Computed values

PET-OMat-S (machine-learned potential) run on Y6Rh5Pd(010) (Cmmm, #65), d_slab = 14.4 Å finished: surface energy = 1.1 J/m2
PET-MAD-S 1.6 (machine-learned potential) run on W3GeSi5(110) (I4mm, #107), d_slab = 9.1 Å finished: surface energy = 2.1 J/m2
PET-OMAD-S (machine-learned potential) run on HfTi4MoN6(100) (C2/m, #12), d_slab = 13.6 Å finished: surface energy = 2.6 J/m2
DFT-HSE06 run on Zn5Se3Te2 (R3m), (11-20) surface, 4.1 Å film finished: surface energy = 0.2 J/m2